Cu2CdSiTe2S2 (Fmm2) | r²SCAN+rVV10 | mean atomic volume: 23 Å^3/atom
Li2TlBi (Fm-3m), (331) surface | DFT-r2SCAN | surface formation energy: 0.4 J m⁻²
Fe3Rh (#123) | DFT-r2SCAN | formation energy: -0.2 eV/atom
HfN4Zr2 (#62) | DFT-HSE06 | net magnetic moment μ: 0.0 μB per atom